DFT results

We ran PET-OMat-S (machine-learned potential) on LuSc3Ge4 (lutetium scandium germanide) [Cm] and found that its E_form is -0.82 eV per atom.
We ran r²SCAN+D3(BJ)-ATM on Ca2Pd2TeSeO12 [C2] and found that its E_form is -1.44 eV per atom.